{"compound": "water attack on cluster-modeled SiO2 (Si(OH)2F-OSiH3) with Si-O bond rupture in aqueous solution", "system": "1 further explicit water, in pure water, associative path", "method": "LC-ωPBE-D3(BJ)/SMD//B3LYP-D4", "remark": "this method missed its lab check; the change with temperature is unreliable", "log10 of the Eyring rate per bond in s⁻¹ (80 °C, in pure water)": -0.4, "log10 of the Eyring rate per bond in s⁻¹ (160 °C, in pure water)": 0.4}
{"compound": "aqueous cleavage of the Sn-O bond of Sn(OH)3-OZn(OH)(H2O)2 (a cluster model of an oxide of In, Ga, Zn or Sn, such as IGZO or ITO) by acid hydrolysis with H3O⁺", "system": "3 further explicit waters, etchant at 1 mol/L, hydrolysis", "method": "ωB97M-V/C-PCM//B3LYP-D4", "remark": "this method missed its lab check; the change with temperature is unreliable; the metal has fewer neighbors than in many solids, so may react far more easily than its film; the metal may hold too few waters; ωB97M-V's barriers on metals are below measured ones; forms with a further bridge, which can be much lower, were left out", "log10 of the Eyring rate per bond in s⁻¹ (80 °C, 1 mol/L of etchant)": 5.0, "log10 of the Eyring rate per bond in s⁻¹ (160 °C, 1 mol/L of etchant)": 6.2}
{"compound": "the aqueous cleavage of the Si-N bond of SiF3-NHSiH3 (a cluster model of silicon nitride) by H3PO4", "system": "6 further explicit waters, etchant at 1 mol/L, associative path", "method": "ωB97M-V/C-PCM//B3LYP-D4", "remark": "this method missed its lab check; the change with temperature is unreliable; ωB97M-V's Si-N barriers are far below those from measured etch rates", "log10 of the Eyring rate per bond in s⁻¹ (80 °C, 1 mol/L of etchant)": 3.6, "log10 of the Eyring rate per bond in s⁻¹ (160 °C, 1 mol/L of etchant)": 3.6}
{"compound": "aqueous cleavage of the Si-H bond of Si(OH)3-H by F⁻ with NH4⁺", "system": "3 further explicit waters, etchant at 1 mol/L, its parts already together, associative path", "method": "ωB97M-V/C-PCM//B3LYP-D4", "remark": "this method missed its lab check; the change with temperature is unreliable", "log10 of the Eyring rate per bond in s⁻¹ (80 °C, 1 mol/L of preassociated etchant)": 0.6}